Computed values

[HISS + one-dimensional multiphonon theory with HSE06 coupling] alpha-Al2O3 (R-3c), Zn on Al's site next to interstitial H, net spin 1 μB at charge +1 and 0 μB at charge 0 (remark: the carrier changes its orbital on the way; from an extrapolated curve; such values missed their lab check badly, and real capture can be far faster): σp(T = 300 K) for direct multiphonon capture of a hole at a defect of charge 0 = 1.5e-15 cm²
[HSE06 + one-dimensional multiphonon theory] monoclinic HfO2 (P21/c), W on Hf's site next to interstitial H, net spin 1 μB at charge +2 and 2 μB at charge +1, in a metastable form at charge +1 (remark: the pair isn't bound at some charges; other routes probably dominate; such values missed their lab check badly, and real capture can be far faster): direct multiphonon electron capture cross-section at 300 K, charge state +2 = 1.3e-18 cm², direct multiphonon electron capture cross-section at 150 K, charge state +2 = 6.2e-19 cm², direct multiphonon electron capture cross-section at 450 K, charge state +2 = 4.3e-18 cm², electron trapping coefficient at 300 K via direct multiphonon emission, trap charge state +2 prior to capture = 1.2e-11 cm³/s, apparent activation energy for thermally activated electron capture, from σn(T) near 300 K, capture at charge +2 = 0.06 eV
[HSE06 + one-dimensional multiphonon theory] beta-Ga2O3, S-vacancy pair (S_O–Va_Ga), 4 O around the Ga site (mean 1.84 Å) and 3 Ga around the O site (mean 1.87 Å), M = 1 μ_B for charge 0, 0 μ_B for charge -1 (remark: the same atoms are lower as another defect; the host also self-traps holes; other routes probably dominate; such values missed their lab check badly, and real capture can be far faster): σp(T = 300 K) for direct multiphonon capture of a hole at a defect of charge -1 = 8.5e-22 cm², σp(T = 150 K) for direct multiphonon capture of a hole at a defect of charge -1 = 1.6e-22 cm², σp(T = 450 K) for direct multiphonon capture of a hole at a defect of charge -1 = 6.9e-21 cm², hole capture coefficient Cp at 300 K by direct multiphonon capture, initial charge state -1 = 5.2e-15 cm³/s, local Arrhenius activation energy of the cross-section for capturing a hole at charge -1, near 300 K = 0.11 eV
[DD-r²SCAN + one-dimensional multiphonon theory with HSE06 coupling] diamond cubic Si (Fd-3m), Bi on Si's site next to interstitial Si, net spin 1 μB at charge 0 and 0 μB at charge -1 (remark: it has rearranged away from the named sites; other routes probably dominate; such values missed their lab check badly, and real capture can be far faster): direct multiphonon electron capture cross-section at 300 K, charge state 0 = 2.1e-18 cm²